Relaxed structures from a DFT study of the ligand transfer F* + Al(C2H5)3 → C2H5* + AlF(C2H5)2, which hands C2H5 to a top Ga atom (originally bonded to 5 F) on GaF3(01-12) at its fivefold site

They can include metastable forms and reference structures, such as a clean host or a free molecule. Learned potentials proposed many of the starting structures, and made any amorphous part.

A slab (AlC6F144Ga48H15), relaxed in r2SCAN+rVV10 with the first 56 atoms held:
214
Lattice="14.2072 0 0 0.9766 14.1736 0 0 0 27.5" pbc="T T F"
F 6.819 0.623 6
F 13.922 0.623 6
F 3.511 4.167 6.001
F 10.614 4.166 6
F 7.306 7.71 6
F 14.411 7.71 6
F 3.999 11.253 6
F 11.103 11.253 6
F 2.131 0.551 7.268
F 9.235 0.551 7.268
F 4.355 1.89 7.332
F 11.459 1.89 7.331
F 5.927 4.095 7.269
F 13.031 4.095 7.268
F 1.047 5.433 7.332
F 8.151 5.433 7.331
F 2.62 7.638 7.269
F 9.723 7.638 7.268
F 4.843 8.977 7.332
F 11.947 8.977 7.331
F 6.415 11.182 7.269
F 13.519 11.181 7.269
F 1.536 12.52 7.332
F 8.639 12.52 7.331
Ga 0.254 0.226 7.605
Ga 7.357 0.226 7.605
Ga 4.05 3.77 7.606
Ga 11.153 3.77 7.605
Ga 0.742 7.313 7.606
Ga 7.846 7.313 7.605
Ga 4.538 10.857 7.605
Ga 11.642 10.857 7.605
Ga 3.792 0.278 8.02
Ga 10.896 0.278 8.02
Ga 0.484 3.821 8.02
Ga 7.588 3.821 8.02
Ga 4.28 7.365 8.02
Ga 11.384 7.365 8.02
Ga 0.973 10.908 8.02
Ga 8.076 10.908 8.02
F 7.137 2.047 8.249
F 14.241 2.047 8.249
F 2.252 3.317 8.225
F 9.355 3.317 8.225
F 3.829 5.591 8.25
F 10.933 5.591 8.249
F 6.048 6.86 8.226
F 13.151 6.86 8.225
F 7.626 9.134 8.249
F 14.729 9.134 8.25
F 2.74 10.403 8.225
F 9.844 10.403 8.225
F 4.318 12.678 8.249
F 11.421 12.678 8.249
F 6.536 13.947 8.225
F 13.639 13.947 8.225
F 4.569 3.433 9.46
F 11.673 3.441 9.463
F 1.228 7.022 9.506
F 8.377 6.983 9.453
F 12.174 10.535 9.463
F 5.036 10.561 9.496
F 1.754 14.068 9.465
F 8.859 14.081 9.466
F 3.415 0.866 9.714
F 10.522 0.875 9.711
F 7.21 4.42 9.708
F 14.32 4.421 9.711
F 3.895 7.98 9.694
F 11.024 7.981 9.706
F 7.712 11.516 9.707
F 14.824 11.511 9.715
F 4.819 5.767 10.819
F 6.265 7.974 10.812
F 10.065 11.531 10.848
F 5.771 0.885 10.857
F 12.873 0.874 10.852
F 1.015 2.242 10.859
F 8.116 2.243 10.877
F 2.459 4.424 10.863
F 9.562 4.423 10.858
F 11.905 5.784 10.858
F 13.372 7.983 10.939
F 1.508 9.324 10.929
F 8.625 9.328 10.854
F 2.959 11.518 10.938
F 5.291 12.865 10.923
F 12.41 12.872 10.875
Ga 0.471 0.469 11.209
Ga 7.573 0.466 11.219
Ga 4.265 4.009 11.209
Ga 11.369 4.01 11.213
Ga 8.057 7.559 11.199
Ga 11.86 11.096 11.212
Ga 0.966 7.548 11.312
Ga 4.77 11.082 11.291
Ga 4.523 7.54 11.432
Ga 4.027 0.474 11.481
Ga 11.13 0.47 11.479
Ga 0.718 4.012 11.482
Ga 7.818 4.019 11.476
Ga 11.607 7.561 11.468
Ga 1.206 11.098 11.479
Ga 8.326 11.1 11.471
F 2.21 0.068 11.842
F 9.325 0.054 11.834
F 3.729 2.306 11.832
F 10.842 2.295 11.838
F 6.01 3.597 11.829
F 13.114 3.587 11.82
F 7.525 5.848 11.827
F 2.735 7.086 11.799
F 9.794 7.137 11.806
F 4.229 9.351 11.836
F 11.317 9.398 11.837
F 6.535 10.645 11.812
F 13.61 10.686 11.83
F 8.025 12.929 11.835
F 0.412 5.825 11.867
F 0.92 12.932 11.86
F 7.222 1.107 12.99
F 14.282 1.155 12.963
F 10.993 4.623 12.985
F 3.899 4.653 12.983
F 7.697 8.196 12.974
F 11.519 11.73 12.99
F 5.16 7.11 13.133
F 0.696 8.146 13.112
F 4.47 11.655 13.083
F 11.67 0.121 13.238
F 4.579 0.18 13.23
F 1.245 3.649 13.244
F 8.345 3.686 13.236
F 12.057 7.195 13.212
F 8.904 10.751 13.21
F 1.719 10.756 13.269
F 3.085 8.1 14.327
F 5.371 9.47 14.34
F 2.489 1.161 14.422
F 1.608 5.954 14.433
F 13.906 11.617 14.445
F 6.835 11.705 14.36
F 9.177 13.08 14.444
F 2.116 13.216 14.406
F 9.597 1.015 14.513
F 11.953 2.413 14.489
F 4.873 2.468 14.495
F 13.353 4.523 14.468
F 6.265 4.598 14.463
F 8.628 5.994 14.48
F 10.061 8.126 14.495
F 12.498 9.499 14.517
Ga 0.696 0.849 14.645
Ga 7.784 0.691 14.681
Ga 11.55 4.212 14.68
Ga 4.465 4.263 14.676
Ga 8.261 7.796 14.666
Ga 12.079 11.283 14.67
Ga 5.077 11.287 14.84
Ga 1.188 7.726 14.899
Ga 4.793 7.759 14.91
Ga 1.544 11.551 14.977
Ga 11.408 0.646 15.1
Ga 4.284 0.698 15.084
Ga 8.065 4.22 15.095
Ga 0.973 4.286 15.087
Ga 11.854 7.699 15.096
Ga 8.574 11.326 15.06
F 13.582 7.072 15.18
F 13.301 0.247 15.332
F 3.263 10.873 15.295
F 4.749 13.061 15.347
F 6.14 0.241 15.374
F 7.605 2.371 15.428
F 9.902 3.731 15.359
F 2.839 3.825 15.399
F 11.301 5.861 15.446
F 4.333 5.967 15.435
F 6.603 7.353 15.368
F 8.085 9.479 15.402
F 10.43 10.855 15.351
F 11.969 12.957 15.436
F 0.51 2.446 15.499
F 4.487 8.383 16.648
C 1.202 8.727 16.56
H 2.076 9.371 16.612
H 14.511 9.35 16.585
F 5.591 10.791 16.566
F 1.096 11.776 16.637
F 3.91 1.247 16.695
F 11.124 1.164 16.735
F 0.637 4.849 16.702
F 7.714 4.789 16.703
F 11.57 8.296 16.712
F 8.296 11.909 16.679
H 14.515 7.117 17.739
H 7.473 8.459 17.742
H 2.066 7.127 17.779
C 1.182 7.765 17.757
Al 5.182 9.586 17.857
H 3.688 12.362 17.856
H 2.757 10.126 18.545
C 6.827 8.818 18.552
H 1.161 8.344 18.682
C 3.753 10.428 18.884
H 7.935 10.678 18.863
C 3.842 11.966 18.862
H 6.581 7.919 19.132
H 4.818 12.328 19.196
C 7.613 9.805 19.434
H 3.088 12.427 19.504
H 8.508 9.348 19.864
H 3.818 10.075 19.92
H 7.006 10.167 20.268

A slab (AlC6F144Ga48H15), relaxed in r2SCAN+rVV10 with the first 56 atoms held:
214
Lattice="14.2072 0 0 0.9766 14.1736 0 0 0 27.5" pbc="T T F"
F 6.819 0.623 6
F 13.922 0.623 6
F 3.511 4.167 6.001
F 10.614 4.166 6
F 7.306 7.71 6
F 14.411 7.71 6
F 3.999 11.253 6
F 11.103 11.253 6
F 2.131 0.551 7.268
F 9.235 0.551 7.268
F 4.355 1.89 7.332
F 11.459 1.89 7.331
F 5.927 4.095 7.269
F 13.031 4.095 7.268
F 1.047 5.433 7.332
F 8.151 5.433 7.331
F 2.62 7.638 7.269
F 9.723 7.638 7.268
F 4.843 8.977 7.332
F 11.947 8.977 7.331
F 6.415 11.182 7.269
F 13.519 11.181 7.269
F 1.536 12.52 7.332
F 8.639 12.52 7.331
Ga 0.254 0.226 7.605
Ga 7.357 0.226 7.605
Ga 4.05 3.77 7.606
Ga 11.153 3.77 7.605
Ga 0.742 7.313 7.606
Ga 7.846 7.313 7.605
Ga 4.538 10.857 7.605
Ga 11.642 10.857 7.605
Ga 3.792 0.278 8.02
Ga 10.896 0.278 8.02
Ga 0.484 3.821 8.02
Ga 7.588 3.821 8.02
Ga 4.28 7.365 8.02
Ga 11.384 7.365 8.02
Ga 0.973 10.908 8.02
Ga 8.076 10.908 8.02
F 7.137 2.047 8.249
F 14.241 2.047 8.249
F 2.252 3.317 8.225
F 9.355 3.317 8.225
F 3.829 5.591 8.25
F 10.933 5.591 8.249
F 6.048 6.86 8.226
F 13.151 6.86 8.225
F 7.626 9.134 8.249
F 14.729 9.134 8.25
F 2.74 10.403 8.225
F 9.844 10.403 8.225
F 4.318 12.678 8.249
F 11.421 12.678 8.249
F 6.536 13.947 8.225
F 13.639 13.947 8.225
F 4.569 3.431 9.459
F 11.674 3.44 9.462
F 1.229 7.024 9.506
F 8.378 6.983 9.452
F 12.175 10.536 9.464
F 5.035 10.561 9.498
F 1.752 14.07 9.466
F 8.859 14.079 9.465
F 3.414 0.864 9.714
F 10.52 0.876 9.71
F 7.21 4.42 9.708
F 14.32 4.422 9.711
F 3.895 7.982 9.693
F 11.023 7.985 9.704
F 7.715 11.516 9.708
F 14.825 11.507 9.718
F 4.82 5.765 10.815
F 6.267 7.974 10.811
F 5.769 0.882 10.858
F 12.872 0.879 10.851
F 1.014 2.244 10.858
F 8.115 2.242 10.875
F 2.459 4.424 10.862
F 9.563 4.422 10.856
F 11.905 5.784 10.853
F 13.373 7.986 10.939
F 1.508 9.328 10.933
F 8.626 9.328 10.855
F 2.959 11.519 10.947
F 10.067 11.532 10.855
F 5.29 12.863 10.926
F 12.408 12.872 10.875
Ga 0.469 0.472 11.21
Ga 7.573 0.464 11.218
Ga 4.265 4.008 11.208
Ga 11.369 4.011 11.211
Ga 8.058 7.558 11.199
Ga 11.861 11.096 11.215
Ga 0.968 7.55 11.312
Ga 4.77 11.08 11.295
Ga 4.524 7.538 11.428
Ga 4.025 0.472 11.482
Ga 11.129 0.471 11.477
Ga 0.718 4.014 11.482
Ga 7.818 4.018 11.475
Ga 11.607 7.561 11.462
Ga 1.206 11.101 11.485
Ga 8.327 11.099 11.473
F 2.207 0.071 11.843
F 9.324 0.054 11.833
F 3.73 2.304 11.831
F 10.841 2.296 11.838
F 6.011 3.595 11.827
F 13.114 3.59 11.822
F 7.526 5.847 11.826
F 2.736 7.085 11.797
F 9.795 7.135 11.802
F 4.231 9.348 11.838
F 11.317 9.398 11.835
F 6.536 10.644 11.814
F 13.609 10.692 11.841
F 8.025 12.928 11.837
F 0.412 5.827 11.865
F 0.913 12.937 11.856
F 7.217 1.104 12.989
F 14.282 1.162 12.964
F 3.901 4.649 12.981
F 10.995 4.625 12.984
F 7.704 8.193 12.973
F 11.529 11.732 12.997
F 5.161 7.105 13.127
F 0.705 8.149 13.11
F 4.472 11.648 13.088
F 11.673 0.12 13.236
F 4.571 0.171 13.232
F 1.245 3.649 13.244
F 8.349 3.68 13.233
F 12.052 7.186 13.205
F 8.903 10.754 13.214
F 1.699 10.771 13.282
F 3.094 8.096 14.336
F 2.486 1.156 14.44
F 1.619 5.952 14.417
F 5.383 9.461 14.35
F 6.828 11.702 14.367
F 2.103 13.22 14.378
F 9.593 1.015 14.496
F 11.953 2.412 14.48
F 4.873 2.458 14.484
F 13.356 4.519 14.477
F 6.269 4.587 14.46
F 8.643 5.987 14.473
F 10.065 8.127 14.503
F 12.477 9.492 14.49
F 13.908 11.581 14.544
F 9.177 13.076 14.454
Ga 0.69 0.85 14.648
Ga 7.783 0.688 14.678
Ga 11.552 4.211 14.677
Ga 4.469 4.251 14.672
Ga 8.268 7.789 14.665
Ga 12.068 11.276 14.68
Ga 5.074 11.276 14.848
Ga 1.196 7.716 14.897
Ga 4.802 7.744 14.906
Ga 1.561 11.56 15.004
Ga 11.401 0.649 15.093
Ga 4.283 0.688 15.085
Ga 8.069 4.217 15.091
Ga 0.98 4.289 15.087
Ga 11.861 7.695 15.086
Ga 8.567 11.322 15.064
F 13.589 7.066 15.152
F 13.294 0.253 15.338
F 6.61 7.321 15.343
F 3.264 10.842 15.282
F 6.14 0.232 15.37
F 7.606 2.367 15.429
F 9.905 3.729 15.358
F 2.841 3.815 15.396
F 11.307 5.861 15.446
F 4.335 5.953 15.43
F 8.074 9.473 15.393
F 10.423 10.851 15.367
F 11.959 12.961 15.43
F 4.737 13.052 15.354
F 0.51 2.452 15.503
H 14.632 9.575 16.375
C 1.181 8.792 16.511
H 2.151 9.268 16.642
F 5.561 10.792 16.588
F 11.101 1.179 16.722
F 3.94 1.252 16.698
F 7.722 4.789 16.699
F 0.664 4.895 16.693
F 11.607 8.295 16.707
F 4.542 8.351 16.654
F 1.213 11.885 16.673
F 8.278 11.897 16.684
H 14.021 7.53 17.657
H 7.325 7.914 17.733
C 0.804 7.972 17.751
Al 5.337 9.514 17.85
H 1.514 7.164 17.929
H 7.836 9.542 18.12
C 7.076 8.786 18.352
H 3.053 10.449 18.434
H 0.804 8.626 18.625
C 3.915 10.122 19.03
H 4.256 11.035 19.534
H 3.149 8.154 19.633
C 7.186 8.39 19.834
H 6.492 7.587 20.091
H 8.19 8.043 20.089
C 3.466 9.097 20.085
H 6.959 9.232 20.492
H 2.626 9.463 20.681
H 4.275 8.858 20.778

A slab (C2F143Ga48H5), relaxed in r2SCAN+rVV10 with the first 56 atoms held:
198
Lattice="14.2072 0 0 0.9766 14.1736 0 0 0 27.5" pbc="T T F"
F 6.819 0.623 6
F 13.922 0.623 6
F 3.511 4.167 6.001
F 10.614 4.166 6
F 7.306 7.71 6
F 14.411 7.71 6
F 3.999 11.253 6
F 11.103 11.253 6
F 2.131 0.551 7.268
F 9.235 0.551 7.268
F 4.355 1.89 7.332
F 11.459 1.89 7.331
F 5.927 4.095 7.269
F 13.031 4.095 7.268
F 1.047 5.433 7.332
F 8.151 5.433 7.331
F 2.62 7.638 7.269
F 9.723 7.638 7.268
F 4.843 8.977 7.332
F 11.947 8.977 7.331
F 6.415 11.182 7.269
F 13.519 11.181 7.269
F 1.536 12.52 7.332
F 8.639 12.52 7.331
Ga 0.254 0.226 7.605
Ga 7.357 0.226 7.605
Ga 4.05 3.77 7.606
Ga 11.153 3.77 7.605
Ga 0.742 7.313 7.606
Ga 7.846 7.313 7.605
Ga 4.538 10.857 7.605
Ga 11.642 10.857 7.605
Ga 3.792 0.278 8.02
Ga 10.896 0.278 8.02
Ga 0.484 3.821 8.02
Ga 7.588 3.821 8.02
Ga 4.28 7.365 8.02
Ga 11.384 7.365 8.02
Ga 0.973 10.908 8.02
Ga 8.076 10.908 8.02
F 7.137 2.047 8.249
F 14.241 2.047 8.249
F 2.252 3.317 8.225
F 9.355 3.317 8.225
F 3.829 5.591 8.25
F 10.933 5.591 8.249
F 6.048 6.86 8.226
F 13.151 6.86 8.225
F 7.626 9.134 8.249
F 14.729 9.134 8.25
F 2.74 10.403 8.225
F 9.844 10.403 8.225
F 4.318 12.678 8.249
F 11.421 12.678 8.249
F 6.536 13.947 8.225
F 13.639 13.947 8.225
F 4.567 3.423 9.457
F 11.677 3.446 9.462
F 1.228 7.028 9.52
F 8.384 6.984 9.453
F 12.17 10.538 9.462
F 5.019 10.568 9.517
F 1.751 14.075 9.466
F 8.857 14.083 9.466
F 3.416 0.856 9.718
F 10.521 0.881 9.709
F 7.21 4.422 9.707
F 14.324 4.426 9.712
F 3.859 8.008 9.669
F 11.033 7.983 9.708
F 7.715 11.506 9.711
F 14.829 11.515 9.713
F 4.805 5.756 10.762
F 6.274 7.97 10.778
F 10.058 11.531 10.848
F 5.765 0.884 10.857
F 12.869 0.886 10.851
F 1.015 2.25 10.86
F 8.113 2.246 10.875
F 2.461 4.429 10.868
F 9.565 4.429 10.852
F 11.911 5.791 10.859
F 1.508 9.323 10.937
F 8.63 9.32 10.871
F 12.404 12.879 10.872
F 13.386 7.99 10.969
F 2.963 11.511 10.971
F 5.285 12.855 10.956
Ga 0.466 0.476 11.211
Ga 7.568 0.465 11.221
Ga 4.265 4 11.205
Ga 11.371 4.017 11.211
Ga 8.066 7.558 11.202
Ga 11.851 11.102 11.212
Ga 0.978 7.554 11.336
Ga 4.77 11.072 11.34
Ga 4.526 7.531 11.352
Ga 4.023 0.467 11.489
Ga 11.127 0.476 11.478
Ga 0.719 4.017 11.484
Ga 7.823 4.019 11.472
Ga 11.612 7.567 11.472
Ga 1.197 11.105 11.477
Ga 8.323 11.1 11.484
F 2.202 0.074 11.846
F 9.321 0.06 11.83
F 3.728 2.305 11.831
F 10.839 2.304 11.834
F 6.011 3.608 11.828
F 13.117 3.598 11.825
F 7.527 5.85 11.819
F 2.758 7.091 11.816
F 9.8 7.135 11.813
F 4.24 9.312 11.844
F 11.314 9.4 11.838
F 6.54 10.621 11.809
F 13.599 10.685 11.814
F 8.018 12.93 11.834
F 0.424 5.831 11.879
F 0.909 12.942 11.852
F 7.218 1.118 12.986
F 14.277 1.174 12.962
F 10.995 4.639 12.98
F 3.909 4.652 12.986
F 5.211 6.994 13.017
F 7.672 8.168 12.995
F 11.504 11.737 12.985
F 4.498 11.585 13.144
F 11.664 0.132 13.238
F 4.575 0.179 13.234
F 1.255 3.662 13.249
F 8.355 3.709 13.236
F 12.082 7.211 13.214
F 0.767 8.144 13.159
F 8.887 10.737 13.22
F 1.68 10.76 13.255
F 5.406 9.383 14.284
F 2.483 1.178 14.42
F 1.629 5.969 14.434
F 10.075 8.148 14.447
F 6.822 11.675 14.386
F 13.877 11.675 14.388
F 9.167 13.082 14.401
F 2.094 13.238 14.401
F 9.587 1.022 14.51
F 11.951 2.432 14.465
F 4.876 2.456 14.487
F 13.361 4.54 14.474
F 6.272 4.604 14.452
F 8.608 6.025 14.519
F 3.176 8.098 14.526
F 12.515 9.525 14.548
Ga 0.692 0.869 14.646
Ga 7.775 0.682 14.678
Ga 4.481 4.24 14.675
Ga 11.555 4.227 14.673
Ga 4.912 7.676 14.706
Ga 8.283 7.829 14.687
Ga 12.068 11.313 14.671
Ga 1.179 7.709 14.972
Ga 5.064 11.234 14.966
Ga 1.51 11.574 14.962
Ga 4.272 0.67 15.093
Ga 11.399 0.668 15.099
Ga 8.071 4.214 15.1
Ga 0.982 4.3 15.087
Ga 11.85 7.724 15.089
Ga 8.548 11.344 15.08
F 13.578 7.089 15.197
F 13.293 0.284 15.34
F 3.178 10.85 15.262
F 10.424 10.869 15.342
F 4.714 13.061 15.347
F 6.135 0.237 15.374
F 7.599 2.372 15.415
F 9.906 3.748 15.359
F 2.86 3.862 15.42
F 11.299 5.88 15.426
F 4.399 5.992 15.426
F 6.596 7.384 15.439
F 11.958 12.986 15.447
F 0.52 2.471 15.506
F 8.119 9.476 15.457
C 1.238 8.714 16.635
H 14.663 9.477 16.581
F 5.458 10.606 16.551
F 0.995 11.774 16.607
F 11.113 1.231 16.719
F 3.906 1.28 16.683
F 7.696 4.78 16.703
F 0.66 4.908 16.69
F 11.532 8.285 16.71
H 2.195 9.223 16.729
F 8.351 11.987 16.681
H 14.195 7.327 17.772
C 0.963 7.806 17.84
H 1.71 7.02 17.943
H 0.98 8.414 18.747
